First-principles data

Cr1 Mo1 O12 W2 (#25)
functional: PBE0
computed Eg: 2.86 eV

Al4 As3 Sb1 (#215)
functional: GGA-PBE
computed Eg: 0.75 eV